First-principles data

one Au atom on a free-standing pristine HfSe2 monolayer with the octahedral 1T structure, at its most stable site by r2SCAN+rVV10 (remark: the spin state depends on the k-mesh) => Hirshfeld magnetic moment of Au 0.00 μB, net magnetic moment (spin) 1 μB